Crystal & Symmetry & Case & Functional & Remark & Lowest optical-branch frequency at the BZ center (negative for an imaginary mode) [cm^-1] \\
\hline
ordered Sn$_{0.2}$Ge$_{0.7}$Si$_{0.1}$ & Cm & - & PET-OMAD-S (machine-learned potential) & - & 41.38 \\
Mg$_{4}$IrCu$_{3}$ intermetallic & P4/mmm & - & hybrid DFT (HSE06) & - & 32.86 \\
ScSiSe$_{3}$ & R$\bar{3}$ & - & PET-MAD-S 1.6+D3(BJ) (machine-learned potential) & - & 81.80 \\
montroydite (mercury oxide) & Pnma & +1.5% uniaxial strain along [100] & PBEsol+D3(BJ) & doubtful: it relaxed to a cell whose proportions differ from the given one's by over 8% & 43.36 \\
NbV5C2As2 & Amm2 & - & PET-OMat-S (machine-learned potential) & - & 82.79 \\
Cr7Ge & Pm-3 & - & DFT (PBEsol) & - & 163.5 \\
MgTlO$_{6}$Br & P312 & - & DFT (PBEsol) & - & 71.82 \\
ScTi$_{4}$Ga$_{5}$ intermetallic & P4/mmm & - & PET-OMat-S (machine-learned potential) & - & 63.11 \\
Ca2MgSbBi & Cmc21 & - & DFT (r2SCAN) & - & 49.01 \\
francium copper sulfide (FrCu$_{3}$S$_{2}$) & P$\bar{3}$m1 & - & DFT (r2SCAN) & - & 50.74 \\
LaAu3Al2 & P6/mmm & - & hybrid DFT (HSE06) & - & 11.67 \\
MgV3Fe8 & R3m & - & MACE-MPA-0 (machine-learned potential) & - & 74.91 \\
rubidium potassium mercury telluride (RbKHgTe) & F$\bar{4}$3m & - & hybrid DFT (HSE06) & - & 36.11 \\
bis(methylammonium) hexafluorosilicate & C2/c & - & rVV10 & - & 30.06 \\
Ag$_{2}$InGa$_{4}$ intermetallic & C2/m & - & PET-MAD-S 1.6 (machine-learned potential) & - & 42.43 \\
cadmium copper zinc oxide (CdCu$_{2}$ZnO$_{4}$) & Cmmm & - & SevenNet-0 (machine-learned potential) & - & -289.1 \\
C10H12N2O8S2 & P-1 & at 2 GPa & PET-OMAD-S+D3(BJ) (machine-learned potential) & - & 58.38 \\
C$_{4}$H$_{7}$I$_{2}$NS$_{2}$ & Cc & at 10 GPa & MACE-MPA-0+D3(BJ) (machine-learned potential) & - & 50.57 \\
NpPt$_{2}$ intermetallic & Fd$\bar{3}$m & - & DFT (PBEsol) & - & 51.28 \\
SiH$_{3}$BrClF & Pnma & - & PET-MAD-S 1.6+D3(BJ) (machine-learned potential) & - & 18.74 \\
Co$_{5}$Pt$_{4}$Ni intermetallic & Pmmm & - & MACE-MPA-0 (machine-learned potential) & - & 49.17 \\
AuCu$_{2}$Ag intermetallic & P4/mmm & - & HSE12s & - & 93.88 \\
SrAuNi$_{4}$ intermetallic & P$\bar{6}$m2 & - & PET-OMat-S (machine-learned potential) & - & 71.00 \\
Co$_{3}$Cd$_{2}$ intermetallic & P4/mmm & - & SevenNet-0 (machine-learned potential) & doubtful: it relaxed to a cell whose proportions differ from the given one's by over 8% & 40.52 \\